Task: estimate the r²SCAN+rVV10 result for the etch step *MoF4 + *F → MoF5(g) (the Mo is an adatom, and takes F from the terrace) on Mo(110) with 0.9 F per nm² on its terrace (1.12 nm² cell).
Answer: molybdenum-fluorine distance in the transition-state geometry, for the bond that forms 2.47 Å, Mo-F separation at the saddle point (bond broken in the reaction) 3.63 Å and lower bound for the TS imaginary mode (magnitude) 141 1/cm

Q: What does r²SCAN+rVV10 give for the reaction MoF6 → MoF5* + F* on bare cubic TaN(100), distorted (surface cell area 1.54 nm²) (remark: a structure isn't fully relaxed; the ideal slab's distortion is peculiar to this cell)?
A: The dTS(Mo–F) of the bond cleaved in the reaction is 2.27 Å, the lower bound on the saddle-point imaginary frequency is 168 1/cm and the zero-point energy correction to the transition-state energy relative to the separated reactants is 0.01 eV.